DFT results

Compound	Symmetry	Case	Theory	Result
rhombohedral Sr3Cr2S6	R-3c, rhombohedral	-	r²SCAN	computed band gap 1.3 eV
rhombohedral ZrTi3N4	R-3m, rhombohedral	(01-15) surface plane	r²SCAN	work function 2.7 eV